DFT results

With HSE06+D3, we obtain for a two-dimensional structure of Zr₂Sn₂S₇Se (space group Pm) (layer count 1) a calculated direct band gap of 1.262 eV.
Calculations on the (101) surface plane of Nb-V-Ga compound Nb₄VGa₃ (space group I4/mcm) (thickness t = 11.1 Å) with r²SCAN+SOC (remark: doubtful: it includes the strain energy of another functional's geometry) yield an E_surf of 2.3 J/m^2.
Calculations on the (110) surface plane of In₂PBi (space group I4̄2d) (thickness t = 6.7 Å) with HISS+SOC yield a calculated direct band gap of 0.908 eV.
With HSE03, we obtain for a neutral missing Mg atom (site 2 of 2) in Sr-Mg-In compound SrMg₆In₆ (space group C2/m) (26-atom simulation cell) a DOS near EF (about ±0.4 eV) of 0.388 states/eV per atom.